Simulation summary

Q: What does PBEsol+DMFT give for a Li-for-Fe substitution in CuAl2-type FeGe$_2$ (1-in-8 replacement)?
A: The maximum long-time d-shell magnetic moment in the paramagnetic phase is 1.266 μ_B and the largest instantaneous d-shell magnetic moment is 2.030 μ_B.